rev-vdW-DF2 run on H2 adsorbed on Ru/Si-terminated CsCl-type RuSi(110) precovered with 8.2 Cl per nm², 0.97 nm² cell (remark: the layer rearranges into a higher form than its reference, and a lower one may exist; the layer has a lower arrangement that the search missed; the search may have missed a lower arrangement of the layer) finished: nearest-neighbour H_ads–Ru_surf distance = 1.78 Å, adsorbate H–H bond length = 0.86 Å